compound  space group  system  functional  remark  substitutional energy [eV]
La$_3$Cu$_4$Al$_4$  I$\bar{4}$2m  substitutional Ag impurity at the Cu site (Ag$_\text{Cu}$), on 1 of 12 sublattice sites  HSE06  -  0.05
Sb$_2$Se$_2$Te  R3m  substitutional Cu impurity at the Sb site (Cu$_\text{Sb}$) (next to 3 Se and 3 Te), on 1 of 14 sublattice sites  mBEEF  doubtful: it includes the strain energy of another functional's geometry  0.77
hR24-tungsten triboride  -  substitutional C impurity at the B site (C$_\text{B}$), on 1 of 24 sublattice sites  r²SCAN  -  1.49
TiSnPt$_2$S$_8$  P2/m  substitutional Nb impurity at the Pt site (Nb$_\text{Pt}$) (site 1 of 2), on 1 of 4 sublattice sites  SOGGA  doubtful: it includes the strain energy of another functional's geometry  -1.01